Calculated properties

| Formula | Space group | Case | Method | Result |
|---|---|---|---|---|
| monoclinic zirconium(IV) oxide | P2$_{1}$/c, #14 | Fe at the Zr position, charge +1, spin 5/2, about C1 symmetry, nucleus: O with 1 Fe at 1.96 Å and 3 Zr at 2.19 to 2.56 Å, 1.96 Å from the atom with the most spin | hybrid DFT (HSE06) | p-orbital spin population in the atom's PAW sphere 0.016 electrons |
| intermediate in the aqueous oxidation of the Si-Si bond of Si(OH)3-SiH3 (a cluster model of silicon) by H2O2 | - | 4 further explicit waters, etchant at 1 mol/L, multistep oxidation; at this point: adduct | B3LYP-D4/C-PCM | interatomic distance r(Si-Si) for the bond to the departing group 2.374 Å |